Simulation summary

Compound  Space group  Functional  Remark  Result
AlPdNiHf  P63mc  r²SCAN  -  abs(C_Q) for Ni 11.8 MHz; Ni NQR frequency ν_NQR (highest line) 5.92 MHz; principal component of the electric field gradient at the palladium site -5.60 ×10²¹ V/m²; asymmetry parameter η of the Pd EFG tensor 0.00; abs(C_Q) for Pd 89.4 MHz; Pd NQR frequency ν_NQR (highest line) 26.8 MHz
IrMg2P  Amm2  r²SCAN  -  C44 34.5 GPa; C55 38.5 GPa; C66 41.0 GPa
Sr2IrZn  Amm2  r²SCAN  -  average net Bader charge per Sr atom 1.27 e; average net Bader charge per Ir atom -1.93 e; average net Bader charge per Zn atom -0.62 e
NbAgF6  R-3  r²SCAN  -  shortest Nb–F bond length 1.91 Å; shortest Ag–F bond length 2.44 Å
C18H10F6  P-1  r²SCAN+rVV10  -  average net Bader charge per C atom 0.18 e; average net Bader charge per H atom 0.09 e; average net Bader charge per F atom -0.69 e
TbHICl  R3m  r²SCAN+rVV10  4f levels left out  theoretical E_g^dir 3.88 eV; theoretical band gap with SOC 3.43 eV; theoretical min. direct gap (incl. SOC) 3.54 eV
Pd2La2Si  Immm  r²SCAN  -  L* 77; CIELAB a* -4; b* value 6; chroma (C*_ab) 7
Mn2K3Cl2F5  I4/mmm  r²SCAN+U  -  electron density-of-states effective mass 0.50 m0; electron effective density of states (Nc) at 300 K 8.9e+18 cm⁻³; ΔE to next CB (same spin) 0.85 eV; effective mass (holes) 13 m0; DOS effective mass m*_DOS (holes) 13 m0; effective density of states at the valence band edge at 300 K 1.2e+21 cm⁻³